{"formula": "Pt2LiAg3H4", "sg": "C2", "xc": "DFT (LDA)", "remark": "doubtful: the cell and its end members may not have kept one structure", "energy relative to the composition-weighted average of PtAg2H2 and PtLi2H2 in their Immm forms [meV/atom]": 5.974}
{"formula": "Pt2Li3AgH4", "sg": "C2", "xc": "SCAN", "remark": "doubtful: it includes the strain energy of another functional's geometry", "energy relative to the composition-weighted average of PtAg2H2 and PtLi2H2 in their Immm forms [meV/atom]": 19.44}